luzonite Ga3AlAs4 (space group P-43m), Rh dopant on an Al site, ordered alloy | DD-RSH-CAM (remark: less sure for a partly filled d or f shell; a charge may not be stable; a lower state may be missing) | transition level above valence band (+2/+1) 0.09 eV | transition level below conduction band (+2/+1) 1.80 eV
Pd_2 on bare Si(100)-p(2×2) featuring buckled surface dimers, no passivation, most stable structure located, not reacted with the substrate | r²SCAN+rVV10 (remark: this method missed its lab check; an atom lies within the surface) | binding energy per atom against free atoms (positive if bound) 4.34 eV
dissociation of adsorbed O2 into 2 O adatoms on Rh(211) with CH2CHCH2 preadsorbed at 2.8 nm⁻², in-plane cell area 1.07 nm² | rev-vdW-DF2 (remark: this method missed its lab check on clean surfaces' barriers; the layer rearranges into a higher form than its reference, and a lower one may exist) | reverse activation barrier from the separately adsorbed products 2.33 eV
Ta diffusion along the coincidence interface of Mo(001) with TiN(001), near-coincidence 8:9 cell, rotated through 45°, TiN layer under -0.7% and -0.7% in-plane strain | RPBE (remark: the same calculation in r2SCAN missed its lab check; an idealized interface) | energy of the substitutional Ta above the most stable state of Ta there 0.00 eV | energy of the pair of substitutional Ta and a vacancy on Mo sites above the most stable state of Ta there 0.76 eV | energy of the Ta interstitial or interstitialcy above the most stable state of Ta there 2.01 eV